Simulation summary

## Y₃Rh₄ [R3̄, #148]
r2SCAN results
unscreened Drude ħω_p: 2.75 eV
lowest-energy plasmon: 11.11 eV
plasmonic FOM (−Re ε/Im ε) at 633 nm: 0.06
solar absorptance at zero transmittance: 44 %
T_lum (film thickness 10 nm): 28 %
width of the energy range where the principal components of Re ε differ in sign: 0.00 eV

## PdPtAu [C2/m, #12]
r2SCAN results
unscreened Drude ħω_p: 4.88 eV
lowest of the three principal unscreened plasma energies: 3.89 eV
plasmonic FOM (−Re ε/Im ε) at 633 nm: 0.85
solar absorptance at zero transmittance: 27 %
T_lum (film thickness 10 nm): 24 %
width of the energy range where the principal components of Re ε differ in sign: 0.00 eV

## EuRh₆Si₄ [P6̄m2, #187]
r2SCAN results
unscreened Drude ħω_p: 3.04 eV
lowest of the three principal unscreened plasma energies: 2.95 eV
lowest-energy plasmon: 18.51 eV
solar absorptance at zero transmittance: 45 %
T_lum (film thickness 10 nm): 21 %
width of the energy range where the principal components of Re ε differ in sign: 0.00 eV

## V₆PtIn [Pm3̄, #200]
r2SCAN results
unscreened Drude ħω_p: 2.10 eV
lowest-energy plasmon: 17.70 eV
plasmonic FOM (−Re ε/Im ε) at 633 nm: 0.04
solar absorptance at zero transmittance: 37 %
T_lum (film thickness 10 nm): 14 %
⟨ε_2^inter⟩ (800–2500 nm): 54

## SrBiAs [Cmcm]
r²SCAN+rVV10 results
unscreened Drude ħω_p: 5.30 eV
lowest of the three principal unscreened plasma energies: 1.10 eV
lowest-energy plasmon: 2.90 eV
width of the transparency window above the plasmon: 0.00 eV
plasmonic FOM (−Re ε/Im ε) at 633 nm: 1.3
solar absorptance at zero transmittance: 37 %

## Ba₂AgZn₃ [Fmmm, #69]
r2SCAN results
unscreened Drude ħω_p: 3.94 eV
lowest of the three principal unscreened plasma energies: 3.62 eV
lowest-energy plasmon: 8.51 eV
plasmonic FOM (−Re ε/Im ε) at 633 nm: 1.2
solar absorptance at zero transmittance: 31 %
T_lum (film thickness 10 nm): 46 %

## Ta₃Mo₁₃ [Amm2, #38]
r2SCAN results
unscreened Drude ħω_p: 6.62 eV
lowest of the three principal unscreened plasma energies: 6.55 eV
lowest-energy plasmon: 11.05 eV
plasmonic FOM (−Re ε/Im ε) at 633 nm: 0.02
solar absorptance at zero transmittance: 34 %
T_lum (film thickness 10 nm): 14 %

## SrAu₅Al [I4̄m2, #119]
r2SCAN results
unscreened Drude ħω_p: 4.57 eV
plasmonic FOM (−Re ε/Im ε) at 633 nm: 0.39
solar absorptance at zero transmittance: 34 %
T_lum (film thickness 10 nm): 25 %
width of the energy range where the principal components of Re ε differ in sign: 0.00 eV
⟨ε_2^inter⟩ (800–2500 nm): 38

## PuIn [P4/mmm, #123]
r2SCAN results
unscreened Drude ħω_p: 2.35 eV
lowest of the three principal unscreened plasma energies: 1.67 eV
lowest-energy plasmon: 12.36 eV
plasmonic FOM (−Re ε/Im ε) at 633 nm: 0.12
solar absorptance at zero transmittance: 39 %
T_lum (film thickness 10 nm): 22 %

## AuSnSb₂ [Cmmm, #65]
r²SCAN+rVV10 results
unscreened Drude ħω_p: 8.34 eV
lowest of the three principal unscreened plasma energies: 8.10 eV
lowest-energy plasmon: 14.63 eV
plasmonic FOM (−Re ε/Im ε) at 633 nm: 2.1
solar absorptance at zero transmittance: 13 %
T_lum (film thickness 10 nm): 17 %

## Sc₂MgAl [Fm3̄m, #225]
r2SCAN results
unscreened Drude ħω_p: 3.29 eV
lowest-energy plasmon: 4.35 eV
interband absorption onset energy: 0.41 eV
width of the transparency window above the plasmon: 0.00 eV
plasmonic FOM (−Re ε/Im ε) at 633 nm: 0.13
solar absorptance at zero transmittance: 44 %

## SrAg4Ga [Cmmm]
r2SCAN results
unscreened Drude ħω_p: 6.42 eV
lowest of the three principal unscreened plasma energies: 4.86 eV
lowest-energy plasmon: 7.72 eV
plasmonic FOM (−Re ε/Im ε) at 633 nm: 1.3
solar absorptance at zero transmittance: 24 %
T_lum (film thickness 10 nm): 41 %

## TiPd₂Zn [Pmmn, #59]
r2SCAN results
unscreened Drude ħω_p: 3.70 eV
lowest of the three principal unscreened plasma energies: 3.28 eV
lowest-energy plasmon: 11.88 eV
plasmonic FOM (−Re ε/Im ε) at 633 nm: 0.00
solar absorptance at zero transmittance: 43 %
T_lum (film thickness 10 nm): 23 %

## ScRh₂Pt [P4/mmm, #123]
r2SCAN results
unscreened Drude ħω_p: 6.09 eV
lowest of the three principal unscreened plasma energies: 5.97 eV
lowest-energy plasmon: 9.66 eV
plasmonic FOM (−Re ε/Im ε) at 633 nm: 0.74
solar absorptance at zero transmittance: 34 %
T_lum (film thickness 10 nm): 27 %

## FePt [C2/m, #12]
r2SCAN results
unscreened Drude ħω_p: 5.93 eV
lowest of the three principal unscreened plasma energies: 5.15 eV
plasmonic FOM (−Re ε/Im ε) at 633 nm: 0.30
solar absorptance at zero transmittance: 36 %
T_lum (film thickness 10 nm): 20 %
width of the energy range where the principal components of Re ε differ in sign: 0.00 eV

## Sc₄AgGa₂Al [R3̄m, #166]
r2SCAN results
unscreened Drude ħω_p: 3.11 eV
lowest of the three principal unscreened plasma energies: 3.02 eV
lowest-energy plasmon: 13.51 eV
solar absorptance at zero transmittance: 47 %
T_lum (film thickness 10 nm): 24 %
width of the energy range where the principal components of Re ε differ in sign: 0.00 eV